Simulation summary

Al3P2As (P-4m2), under 4 GPa by PET-OMat-S+D3(BJ) (machine-learned potential) -> volume per atom 20.1 A^3/atom
CsRbPb2STe2 (Cm) by GGA-PBEsol -> volume per atom 41.5 A^3/atom
ScGaAlN3 (Imm2), +0.75% uniaxial strain along [010] by PET-OMat-S (machine-learned potential) -> volume per atom 10.0 A^3/atom
BaCu2As2 (P4/mmm) by r²SCAN -> volume per atom 21.0 A^3/atom
In5P4As (I-4m2) by PET-OMAD-S+D3(BJ) (machine-learned potential) -> volume per atom 25.2 A^3/atom
SrCa2As2 (strontium calcium arsenide) (P-3m1) by optB88-vdW -> volume per atom 30.5 A^3/atom
Ca2GaSi3 (Pmm2) by r²SCAN+SOC -> volume per atom 20.8 A^3/atom
InGaS2 (indium gallium sulfide) (P21/m) by DFT-LDA -> volume per atom 25.3 A^3/atom
BaBeAsH (P3m1) by DFT-LDA -> volume per atom 17.4 A^3/atom
VFe4AlGe2 (vanadium iron aluminum germanide) (R-3m) by PET-OMat-S (machine-learned potential) -> volume per atom 11.6 A^3/atom
Rb2TiBr2Cl4 (I4/mmm) by r²SCAN+D3(BJ) -> volume per atom 28.4 A^3/atom
Sr2CaMg3 intermetallic (P4/mmm) by r²SCAN -> volume per atom 35.1 A^3/atom
BaMgOPo (P63mc), (0001) biaxial strain, ε = +3% by HSE -> volume per atom 29.6 A^3/atom
Ba2CuNiGe6 (barium copper nickel germanide) (Amm2) by MACE-MPA-0 (machine-learned potential) -> volume per atom 21.5 A^3/atom
TaNi6Sn (P4/mmm), +2% biaxial strain in the (110) plane by HSE -> volume per atom 12.6 A^3/atom
BaCuGa2 (R-3m) by r²SCAN -> volume per atom 23.8 A^3/atom